HfTi4MoN6 (C2/m), (100) surface, 13.6 Å film by PET-OMAD-S (machine-learned potential) → specific surface energy 2.63 J/m^2